DFT results

## C6H6-precovered Mo(110) (1.7 C6H6 per nm²) with adsorbed CH2CH2OH, surface cell area 1.75 nm²
RPBE//rev-vdW-DF2 results
remark: the same calculation in rev-vdW-DF2 missed its lab check on clean surfaces
reaction energy to form it from the gases CH4, H2O and H2: 2.46 eV

## PtF adsorbed on Pt(111)
RPBE//rev-vdW-DF2 results
remark: the same calculation in rev-vdW-DF2 missed its lab check
formation energy, ΔE_form, using solid Pt, HF gas and H2 gas as references: 0.98 eV

## Al(ads) on Rh(111) predosed with Al to 11.4 atoms per nm², surface cell area 1.57 nm²
r2SCAN+rVV10//rev-vdW-DF2 results
remark: the same calculation in rev-vdW-DF2 missed its lab check on clean surfaces; the surface itself rearranges; the layer has a lower arrangement that the search missed; the search may have missed a lower arrangement of the layer; the slab's lower magnetic state isn't used
formation energy referenced to solid Al: -1.10 eV

## cyclo[CH2CH2CH2CH2CH] adsorbed on an Al/Cu-terminated η2-CuAl(001) slab (axes b < c < a)
optB88-vdW//rev-vdW-DF2 results
remark: the same calculation in rev-vdW-DF2 missed its lab check
formation energy relative to CH4(g) and H2(g): 3.05 eV

## H* on Al-terminated Al3Ti(110) with I preadsorbed at a coverage of 8.6 nm⁻², surface cell area 1.4 nm²
RPBE//rev-vdW-DF2 results
remark: the same calculation in rev-vdW-DF2 missed its lab check on clean surfaces; the surface itself rearranges; the layer rearranges into a lower form than its reference; an adsorbed state may be short-lived; the search may have missed a lower arrangement of the layer; may include a further rebuilding of the surface
ΔE_form, H2(g) reference: -0.11 eV
adsorption energy penalty vs. the clean surface (positive = weaker binding): -0.12 eV

## SiHCl2* on Mo3Si(110) (Si-terminated) with 8.9 Cl per nm² pre-adsorbed, surface cell area 1.35 nm²
optB88-vdW//rev-vdW-DF2 results
remark: the same calculation in rev-vdW-DF2 missed its lab check on clean surfaces; the layer rearranges into a higher form than its reference, and a lower one may exist
reaction energy to form it from the gases HCl, SiH4 and H2: -0.79 eV
adsorption energy penalty vs. the clean surface (positive = weaker binding): 2.05 eV

## P on Si's site near the interface of SiO2 on the polar faces of 4H-SiC, 1.4 Å into the 4H-SiC from interface 2, the C face, (000-1), of 4H-SiC against SiO2, at a site bonded to 4 C, Fermi level at the VBM of 4H-SiC, against black P and Si
HISS results
remark: one site in one model; not checked against measurements
defect formation energy E_f for q = +1: -1.10 eV
defect formation energy E_f for q = -1: 7.67 eV

## near-interface H interstitial in SiO2/Si(111), 5.2 Å into the amorphous SiO2 from interface 1, bonded to 1 H at charge +1, bonded to 1 H at charge -1, Fermi level at the VBM of Si, against H2 molecules
r2SCAN meta-GGA results
remark: one site in one model; its rebonding leaves an atom further out short of a bond; the defect moves or rebonds away from this site; not checked against measurements
defect formation energy E_f for q = +1: 0.30 eV
defect formation energy E_f for q = 0: 0.28 eV
defect formation energy E_f for q = -1: 1.01 eV